Calculated properties

r2SCAN run on amorphous ternary oxide containing indium and gallium in a mole ratio of 1 to 2, O atom (bonded to 1 In and 2 Ga; 2.55 Å from the defect) at interstitial H (charge +1; as a hydroxyl; nearest metals Ga at 2.2 Å, Ga at 2.4 Å, Ga at 2.7 Å, Ga at 2.7 Å and Ga at 2.8 Å) (remark: such values missed their lab check; a learned potential made the glass; includes a lasting rearrangement of the glass) finished: electric quadrupole coupling constant C_Q of the O-17 nucleus = 5.25 MHz, EFG asymmetry parameter η = 0.54
transition-state theory on RPBE with r2SCAN+rVV10's prefactor run on a single Ti adatom at a B step (with a triangular microfacet) of Mg(0001) (remark: the same calculation in r2SCAN+rVV10 missed its lab check on barriers; the adatom is metastable, as it's lower once it enters or rearranges the surface) finished: step-edge diffusion hop rate per path along the lower side of the step at 25 °C = 6.2e+09 s⁻¹, step-edge diffusion hop rate per path along the lower side of the step at 100 °C = 2e+10 s⁻¹, step-edge diffusion hop rate per path along the lower side of the step at 250 °C = 8e+10 s⁻¹
LAK on r2SCAN geometries run on amorphous ternary oxide containing indium and zinc in a mole ratio of 1 to 2, In atom (bonded to 6 O; 3.81 Å from the defect) at an O vacancy holding two H (charge 0; as two H on metals; the missing O was bonded to 2 In and 2 Zn; nearest metals Zn at 1.9 Å, In at 2.4 Å, Zn at 2.6 Å, In at 2.8 Å and Zn at 3.0 Å) (remark: such values missed their lab check, which had only other elements; a learned potential made the glass; the sign means little, as η is near 1) finished: QCC C_Q for In-115 = -181 MHz
HSE06//r2SCAN+rVV10 run on H-covered GaN(10-10) at a coverage of 12.2 H atoms/nm², starting from the clean surface, 0.99 nm^2 surface supercell finished: vacuum-level shift ΔE_vac from the unmodified surface, with the slab-interior potential as reference = 0.04 eV